DD-PBE0 gives the V_O+H complex in a-InSnO with In:Sn = 9:1 (avg. over sites) (remark: a learned potential made the glass; not checked against measurements; in r2SCAN it would probably ionise first at most sites) a lowest single-hop barrier from metal-bound H to hydroxyl, charge state +1 of 1.35 eV and a lowest elementary-step migration energy of metal-bound H to another metal, charge +1 of 1.41 eV.
HSE06 gives interstitial O in amorphous InGaZnO4 (cooled at 270 K/ps) (mean over sites) (remark: a learned potential made the glass; not checked against measurements; it may sooner change its charge at some sites; a lower hop is often missed) a lowest single-hop barrier (charge -2, the spare oxide ion moves on) of 0.79 eV.